{"compound": "PaS3Sr", "space_group": "No. 62", "method": "r2SCAN", "electron density of states mass [m_e]": 11, "effective density of conduction states at 300 K [per cm³]": 9.3e+20, "distance to the next conduction band of its spin [eV]": 0.00, "hole mass [m_e]": 17, "hole density of states mass [m_e]": 13, "effective density of valence states at 300 K [per cm³]": 1.2e+21}